First-principles data

Sr3Sn2O7 (Cmcm), H substituting for O (site 1 of 4), 1 in 28
functional: DFT (r2SCAN)
lattice constant a: 20.50 Å
lattice constant b: 5.831 Å
lattice constant c: 5.761 Å
mean distance from the doped site to its 2 nearest neighbours: 2.061 Å
change in volume per atom: 1.082 %

ordered Mg<sub>0.5</sub>Zn<sub>0.5</sub>O (P3m1)
functional: HSE06@PBE
calculated widest gap near the Fermi level: 3.611 eV
calculated gap between filled and empty levels: 3.611 eV
expt.: Mg0.5Zn0.5O (alloy): band gap = 4.5 eV (film)

Cu<sub>2</sub>FePt(100) slab (I-4m2), 5.5 Å film
functional: EAM (force field)
surface energy: 2.14 J/m²

Au<sub>2</sub>Ni<sub>4</sub>Sn<sub>7</sub>(100) slab (C2/m), 19.7 Å film
functional: r2SCAN+rVV10
density of states within about 0.2 eV of the Fermi level: 0.418 states/eV per atom

Cd<sub>2</sub>HgS<sub>2</sub>Se (Cmc2<sub>1</sub>)
functional: SevenNet-l3i5 (machine-learned potential)
bulk modulus: 50 GPa

CuRh<sub>2</sub>Zr (P4/mmm), Pt<sub>Cu</sub> defect, 1 in 8
functional: DFT (PBEsol)
remark: doubtful
density of states within about 0.4 eV of the Fermi level: 0.810 states/eV per atom

Ta4Pt (I4/m), Ni substituting for Pt, 1 in 5
functional: MS1
remark: doubtful: it includes the strain energy of another functional's geometry
substitution energy: 1.64 eV

Al<sub>3</sub>As<sub>8</sub>B<sub>4</sub>In (Cm), neutral V<sub>As</sub> defect (site 1 of 8), 48-atom cell
functional: DFT (r2SCAN)
mean outward shift of the defect site's first shell of neighbours: -0.431 Å
largest shift of a host atom: 0.619 Å

BInP<sub>2</sub> (R3m)
functional: rev-vdW-DF2
density of states within about 0.4 eV of the Fermi level: 0.093 states/eV per atom

Cu<sub>2</sub>S<sub>3</sub>Zr(100) slab (C2/m), 9.1 Å film
functional: hybrid DFT (HSE06)
surface energy: 0.25 J/m²

CsCl-type InRh (Pm-3m), Zr<sub>In</sub> defect, 12.5% Zr
functional: DFT (PBEsol)
density of states within about 0.4 eV of the Fermi level: 0.508 states/eV per atom

GaPd<sub>2</sub>Sc<sub>2</sub>(100) slab (Immm), 8.5 Å film
functional: r2SCAN+SOC
remark: doubtful: it includes the strain energy of another functional's geometry
surface energy: 1.55 J/m²

AuCuSr<sub>2</sub> (P2<sub>1</sub>/m), Na<sub>Sr</sub> defect (next to 3 Au and 4 Cu), 1 in 16
functional: PET-MAD-S 1.6 (machine-learned potential)
substitution energy: 0.73 eV

Ag<sub>2</sub>AsS<sub>4</sub>Zn (I-4), Se<sub>As</sub> defect, 1 in 4
functional: hybrid DFT (HSE06)
remark: doubtful: it includes the strain energy of another functional's geometry
substitution energy: 1.17 eV

In6SnP4As2Sb (C2), far pair
functional: optB86b-vdW
remark: doubtful: it includes the strain energy of another functional's geometry
interaction energy of the pair (negative for attraction): 0.048 eV

Al<sub>2</sub>In<sub>2</sub>STe<sub>5</sub> (Cm)
functional: MACE-MPA-0+D3(BJ) (machine-learned potential)
volume: 29.7 Å³ per atom

Al<sub>3</sub>As<sub>8</sub>GaIn<sub>6</sub>P<sub>2</sub> (C2)
functional: MACE-MPA-0 (machine-learned potential)
energy of formation: -0.32 eV per atom

GaPdPr(010) slab (Pnma), 4.5 Å film
functional: DFT (PBEsol)
density of states within about 0.2 eV of the Fermi level: 2.813 states/eV per atom
spin polarisation near the Fermi level: 66.31 %
largest spin moment on one atom: 2.200 μB

BiSe2 (C2/m)
functional: rev-vdW-DF2
remark: doubtful
mean electron mass: 0.20 electron masses

Ti4SiC2S (P-6m2), neutral S vacancy, 32-atom cell, from the pure elements
functional: optB88-vdW
remark: doubtful: it includes the strain energy of another functional's geometry
defect formation energy: 3.85 eV

Br<sub>6</sub>Cs<sub>2</sub>Th (Fm-3m)
functional: PET-OMat-S (machine-learned potential)
volume: 43.2 Å³ per atom

MgLa4Zn (P4/mmm), Ca substituting for Mg, 1 in 4
functional: DFT (r2SCAN)
density of states within about 0.4 eV of the Fermi level: 1.220 states/eV per atom

Cd8Te3Se4S (Cm)
functional: hybrid DFT (HSE06)
hole mass (harmonic mean over directions): 0.307 m_e
energy of mixing from Cd2SeS and Cd2TeSe in the Pmc21 structure: 11.44 meV/atom

GeNi<sub>3</sub>Pd<sub>2</sub>Si<sub>3</sub>(010) slab (Amm2), 21.5 Å film
functional: DFT (PBEsol)
mean distance to the nearest neighbour: 2.368 Å
distance between the film's outermost nuclei: 20.47 Å
shortest distance between two atoms: 2.238 Å

ZrV6Sn4 (C2/m), neutral Sn vacancy (12-fold site), 33-atom cell
functional: DFT (PBEsol)
remark: doubtful: it relaxed to a cell whose proportions differ from the given one's by over 8%
density of states within about 0.4 eV of the Fermi level: 0.782 states/eV per atom

MoSc<sub>2</sub>Si<sub>2</sub> (P4/mbm), Ta<sub>Sc</sub> defect, 1 in 12
functional: OFR2
remark: doubtful: it includes the strain energy of another functional's geometry
substitution energy: 0.24 eV

Mg2VO4 (Fd-3m), Pt substituting for V, 1 in 4
functional: GAM
density of states within about 0.4 eV of the Fermi level: 0.451 states/eV per atom
spin polarisation near the Fermi level: 42.32 %
net spin moment of the cell: 1.661 μB
largest spin moment on one atom: 0.759 μB

LaAuGa2 (R-3m), neutral Ga-on-Au antisite, 32-atom cell, from the pure elements
functional: r2SCAN+SOC
defect formation energy: 0.52 eV

Cs2SeF2Cl4 (I4/mmm), Al substituting for Se, 1 in 4
functional: DFT (PBEsol)
remark: doubtful: the moment doesn't fit the electron count, so bands are partly filled on this k-mesh
net spin moment of the cell: 0.590 μB
largest spin moment on one atom: 0.062 μB

4H-germanium
functional: optB86b-vdW
remark: doubtful: the k-points may have missed a band edge, or a crossing of bands
calculated gap between filled and empty levels: 0.040 eV

Al<sub>5</sub>Ru<sub>6</sub>W(010) slab (Cmmm), 12.7 Å film
functional: MGGAC
work function: 4.78 eV

F<sub>3</sub>Ir<sub>2</sub>O<sub>2</sub>, (001)-oriented slab, about 11 Å thick (on the ordered crystal's own axes), with Cl for the outermost F
functional: DFT (PBEsol)
net moment: 0.07 μB per atom